Calculated properties

When Mo5Ni3P4 in Pm is calculated with r2SCAN, the energy of formation is -0.5 eV per atom.
We ran r2SCAN on V2Re2FeSi in Cmmm and found that its energy of formation is -0.3 eV per atom.
When KAlSn in P63/mmc is calculated with r2SCAN, the energy of formation is -0.2 eV per atom.
We ran r2SCAN on BaInO3 in Pm-3m and found that its energy of formation is -2.0 eV per atom.
When cadmium orthoborate in R-3c is calculated with r2SCAN+rVV10, the energy of formation is -1.9 eV per atom.
When antimony oxysulfide in P21/c is calculated with r2SCAN+D4, the energy of formation is -0.6 eV per atom.
When ZrCuSb in P63/mmc is calculated with r2SCAN, the energy of formation is -0.4 eV per atom.
When CdHfF6 in Fm-3m is calculated with r2SCAN, the energy of formation is -3.5 eV per atom.
We ran r2SCAN on Hf2AlN MAX phase and found that its energy of formation is -1.2 eV per atom.
When LiPdH2 in P4/mmm is calculated with r2SCAN, the energy of formation is -0.4 eV per atom.
When SrPdN in P4/mmm is calculated with r2SCAN+rVV10, the energy of formation is -0.6 eV per atom.
When RaTe2O5 in P212121 is calculated with r2SCAN, the energy of formation is -1.6 eV per atom.
When ordered Rb0.5Li0.5CuBr2 in I222 is calculated with r2SCAN+rVV10, the energy of formation is -1.1 eV per atom.
We ran optB86b-vdW on K2(NH3)H2 in Cm and found that its energy of formation is -0.3 eV per atom.
When Nb3Re3Si2B in P-62m is calculated with r2SCAN, the energy of formation is -0.6 eV per atom.
We ran r2SCAN on NaCaBi in P63/mmc and found that its energy of formation is -0.8 eV per atom.